Simulation summary

* single gas-phase pair of neutral Cr and Zr atoms, lowest electronic state found, the interaction energy over the bare nuclei's repulsion: scalar-relativistic r²SCAN (remark: not checked against measurements) screening function at r = 0.25 Å 0.179, screening function at r = 0.3 Å 0.143, screening function at r = 0.35 Å 0.111, screening function at r = 0.4 Å 0.0878, screening function at r = 0.45 Å 0.0709, screening function at r = 0.5 Å 0.0578
* an isolated pair of neutral Ne and Y atoms, lowest electronic state found, the interaction energy over the bare nuclei's repulsion: scalar-relativistic r²SCAN (remark: not checked against measurements) screening function at r = 0.2 Å 0.267, screening function at r = 0.25 Å 0.209, screening function at r = 0.3 Å 0.164, screening function at r = 0.35 Å 0.131, screening function at r = 0.4 Å 0.106, screening function at r = 0.45 Å 0.0872